trigonal LiInTe$_{2}$ [P3m1], (0001)-plane biaxial strain: +2.25%, cell clamped out of plane by PBEsol -> softest optical mode frequency at q = 0 (negative if unstable) 31.50 cm-1
orthorhombic Pt$_{2}$NiGe$_{2}$ [Amm2] by MACE-MPA-0 (machine-learned potential) -> softest optical mode frequency at q = 0 (negative if unstable) 48.76 cm-1
tetragonal Mg$_{2}$ZnO$_{3}$ [I4/mmm], uniaxial strain ∥ [100]: +1.6% by rigid-ion Morse (force field) -> softest optical mode frequency at q = 0 (negative if unstable) 161.6 cm-1
rhombohedral NiRuAl$_{5}$ [R3m] by PET-OMat-S (machine-learned potential) -> softest optical mode frequency at q = 0 (negative if unstable) 55.17 cm-1